Al2CS (space group R3m) (-3% biaxial strain in the (0001) plane, other dimensions held) was studied in MACE-MPA-0+D3(BJ) (machine-learned potential), where its ΔE vs. the undeformed cell equals 31.05 meV per atom and its mean in-plane stress (negative in compression) equals -12.05 GPa.

Within PET-OMAD-S (machine-learned potential), ordered Hf0.25Ti0.75O2 (space group Pm) (biaxially strained by +2% in the (001) plane, cell otherwise fixed) is found to have a ΔE vs. the undeformed cell of 7.584 meV per atom and a mean in-plane stress (negative in compression) of 3.943 GPa.

CuNiTi2 (space group P2_1/m) (+1.5% [001] uniaxial strain) was studied in EAM (force field), where its ΔE vs. the undeformed cell equals 0.702 meV per atom and its σ_uniaxial (tensile > 0) equals 1.045 GPa.

Within DFT-PBE, stannite-type copper zinc tin sulphide (-1% [001] uniaxial strain) is found to have a ΔE vs. the undeformed cell of 0.351 meV per atom and a σ_uniaxial (tensile > 0) of -0.493 GPa.

Within DFT-PBEsol, CdBa3F8 (space group Pm) (+2.4% [100] uniaxial strain) is found to have a ΔE vs. the undeformed cell of 1.478 meV per atom and a σ_uniaxial (tensile > 0) of 1.426 GPa.

Ba2SrTi3O9 (space group Cmmm) (-2% biaxial strain in the (001) plane) was studied in DFT-PBEsol, where its ΔE vs. the undeformed cell equals 12.36 meV per atom and its mean in-plane stress (negative in compression) equals -8.121 GPa.

α-berlinite (aluminium orthophosphate) (-1% isotropic strain within the (0001) plane) was studied in PET-MAD-S 1.6+D3(BJ) (machine-learned potential), where its ΔE vs. the undeformed cell equals 0.595 meV per atom and its mean in-plane stress (negative in compression) equals -0.765 GPa.

Within DFT-PBE, TiHfPbSrO6 (space group I-4) (-1% isotropic strain within the (100) plane) is found to have a ΔE vs. the undeformed cell of 2.656 meV per atom and a mean in-plane stress (negative in compression) of -3.314 GPa.

Within PET-OMat-S (machine-learned potential), ordered In0.5Ga0.5As (space group R-3m) (-0.8% isotropic strain within the (0001) plane) is found to have a ΔE vs. the undeformed cell of 0.480 meV per atom and a mean in-plane stress (negative in compression) of -0.441 GPa.

bcc molybdenum (biaxially strained by +1.5% in the (001) plane, cell otherwise fixed) was studied in PET-OMat-S (machine-learned potential), where its ΔE vs. the undeformed cell equals 12.43 meV per atom and its mean in-plane stress (negative in compression) equals 8.114 GPa.

GaCuPCl (space group R3m) ([0001] axis strained by +4.5%, remaining dimensions unchanged) was studied in DFT-PBEsol, where its ΔE vs. the undeformed cell equals 12.17 meV per atom and its σ_uniaxial (tensile > 0) equals 4.345 GPa.

Within PET-OMAD-S (machine-learned potential), In3GaTe3Se (space group Immm) (+2.4% uniaxial strain along [100]) is found to have a ΔE vs. the undeformed cell of 2.676 meV per atom and a σ_uniaxial (tensile > 0) of 1.258 GPa.